{"compound": "InSiTe", "space_group": "R-3m", "system": "substitutional N impurity at the Te site, in the growth environment that most promotes this defect", "method": "r²SCAN+rVV10 with HSE06 band edges", "defect formation energy of the 0 charge state for EF at the valence band edge [eV]": 3.45, "defect formation energy of the -1 charge state for EF at the valence band edge [eV]": 3.48}
{"compound": "SrGa2O4", "space_group": "P21/c", "system": "missing O atom, 4e site, x = 0.45, y = 0.14, z = 0.47, in the growth limit that most favours the defect", "method": "r²SCAN with HSE06 band edges", "remark": "further charges may be stable", "defect formation energy of the +2 charge state for EF at the valence band edge [eV]": -4.49, "defect formation energy of the +1 charge state for EF at the valence band edge [eV]": -1.90, "defect formation energy of the 0 charge state for EF at the valence band edge [eV]": 0.00}
{"compound": "MgZnSe2", "space_group": "P-4m2", "system": "Mg antisite on the Zn site, in the growth environment that most promotes this defect", "method": "r²SCAN+rVV10 with HSE06 band edges", "defect formation energy of the +2 charge state for EF at the valence band edge [eV]": 0.81, "defect formation energy of the 0 charge state for EF at the valence band edge [eV]": -0.01}
{"compound": "HgRh2Se4", "space_group": "Fd-3m", "system": "Hg on Rh's site, in the growth that favours it most", "method": "r²SCAN with HSE06 band edges", "remark": "further charges may be stable", "defect formation energy of the +1 charge state for EF at the valence band edge [eV]": 1.41, "defect formation energy of the 0 charge state for EF at the valence band edge [eV]": 1.69, "defect formation energy of the -1 charge state for EF at the valence band edge [eV]": 1.93}
{"compound": "BaGaSnH", "space_group": "P3m1", "system": "substitutional N impurity at the Sn site, in equilibrium with the competing phases the host would decompose into", "method": "r²SCAN with HSE06 band edges", "defect formation energy of the +1 charge state for EF at the valence band edge [eV]": 2.79, "defect formation energy of the 0 charge state for EF at the valence band edge [eV]": 3.31, "defect formation energy of the -1 charge state for EF at the valence band edge [eV]": 3.84}
{"compound": "Ba2MgSi2O7", "space_group": "P-421m", "system": "Ba vacancy, in the growth that favours it most", "method": "r²SCAN with HSE06 band edges", "remark": "further charges may be stable", "defect formation energy of the -1 charge state for EF at the valence band edge [eV]": 5.34, "defect formation energy of the -2 charge state for EF at the valence band edge [eV]": 7.75}
{"compound": "Be2SnSiAs4", "space_group": "I-4", "system": "Be on Si's site, in the growth that favours it most", "method": "r²SCAN with HSE06 band edges", "remark": "further charges may be stable", "defect formation energy of the -1 charge state for EF at the valence band edge [eV]": 1.41, "defect formation energy of the -2 charge state for EF at the valence band edge [eV]": 1.54}
{"compound": "BiScS3", "space_group": "P21/m", "system": "substitutional Zr impurity at the Sc site, in the growth environment that most promotes this defect", "method": "r²SCAN+rVV10 with HSE06 band edges", "defect formation energy of the +1 charge state for EF at the valence band edge [eV]": -1.09, "defect formation energy of the 0 charge state for EF at the valence band edge [eV]": 0.70}
{"compound": "kyanite (Al2SiO5)", "space_group": "P-1", "system": "substitutional P impurity at the Si site, 2i site, fractional coordinates 0.21, 0.7, 0.07, growth regime where this defect forms most readily", "method": "r²SCAN with HSE06 band edges", "defect formation energy of the +1 charge state for EF at the valence band edge [eV]": -3.37, "defect formation energy of the 0 charge state for EF at the valence band edge [eV]": 3.33, "defect formation energy of the -1 charge state for EF at the valence band edge [eV]": 9.05, "defect formation energy of the -2 charge state for EF at the valence band edge [eV]": 16.45, "defect formation energy of the -3 charge state for EF at the valence band edge [eV]": 23.51}
{"compound": "Li4WO5", "space_group": "P-1", "system": "interstitial O, in the growth that favours it most", "method": "r²SCAN with HSE06 band edges", "remark": "further charges may be stable", "defect formation energy of the +3 charge state for EF at the valence band edge [eV]": 0.32, "defect formation energy of the +2 charge state for EF at the valence band edge [eV]": 0.77, "defect formation energy of the +1 charge state for EF at the valence band edge [eV]": 1.40, "defect formation energy of the 0 charge state for EF at the valence band edge [eV]": 3.17, "defect formation energy of the -1 charge state for EF at the valence band edge [eV]": 7.10, "defect formation energy of the -2 charge state for EF at the valence band edge [eV]": 10.89}
{"compound": "chalcopyrite CuInS2", "space_group": "I-42d", "system": "Mg on Cu's site, in the growth that favours it most", "method": "r²SCAN with HSE06 band edges", "defect formation energy of the +1 charge state for EF at the valence band edge [eV]": -0.53, "defect formation energy of the 0 charge state for EF at the valence band edge [eV]": 0.65}
{"compound": "Bi3InMo2O12", "space_group": "C2/c", "system": "substitutional vanadium impurity at the In site, in the growth environment that most promotes this defect", "method": "r²SCAN with HSE06 band edges", "defect formation energy of the +2 charge state for EF at the valence band edge [eV]": -3.91, "defect formation energy of the +1 charge state for EF at the valence band edge [eV]": -1.83, "defect formation energy of the 0 charge state for EF at the valence band edge [eV]": 0.51}
{"compound": "Ge3Te2Se", "space_group": "P-3m1", "system": "Se vacancy, in the growth that favours it most", "method": "r²SCAN+rVV10 with HSE06 band edges", "remark": "further charges may be stable", "defect formation energy of the +2 charge state for EF at the valence band edge [eV]": 2.46, "defect formation energy of the +1 charge state for EF at the valence band edge [eV]": 2.85, "defect formation energy of the 0 charge state for EF at the valence band edge [eV]": 2.67}
{"compound": "Ga8As7P", "space_group": "F-43m", "system": "As antisite on the Ga site, 16e site, x = 0.13, y = 0.13, z = 0.13, in the growth limit that most favours the defect", "method": "r²SCAN with HSE06 band edges", "remark": "further charges may be stable", "defect formation energy of the +2 charge state for EF at the valence band edge [eV]": 0.37, "defect formation energy of the +1 charge state for EF at the valence band edge [eV]": 0.74, "defect formation energy of the 0 charge state for EF at the valence band edge [eV]": 1.48}
{"compound": "CaGeSiO5", "space_group": "C2/c", "system": "Ca antisite on the Ge site, in the growth environment that most promotes this defect", "method": "r²SCAN with HSE06 band edges", "defect formation energy of the -1 charge state for EF at the valence band edge [eV]": 6.54, "defect formation energy of the -2 charge state for EF at the valence band edge [eV]": 8.86}
{"compound": "Na2MgSi5O12", "space_group": "P2/c", "system": "O vacancy, site 4g at 0.32 0.02 0.62, in the growth that favours it most", "method": "r²SCAN with HSE06 band edges", "defect formation energy of the +2 charge state for EF at the valence band edge [eV]": -5.73, "defect formation energy of the +1 charge state for EF at the valence band edge [eV]": -1.30, "defect formation energy of the 0 charge state for EF at the valence band edge [eV]": 1.76, "defect formation energy of the -1 charge state for EF at the valence band edge [eV]": 7.93, "defect formation energy of the -2 charge state for EF at the valence band edge [eV]": 14.54}